Calculated properties

L10 GaMn, (101) surface plane by r2SCAN meta-GGA => surface energy γ 1.14 J/m2
Zn3N2 in Ia-3, interstitial Al by r2SCAN meta-GGA (remark: with one Zn atom pushed out of its site) => relaxation volume of one Al interstitial 20.7 Å3
In2HgSe3 in Pmma, no. 51, (001) surface plane by r2SCAN+rVV10 => surface energy γ 0.24 J/m2
Ga2BaSiSe6 in P1, no. 1 by r2SCAN meta-GGA => enthalpy of formation -1.05 eV/atom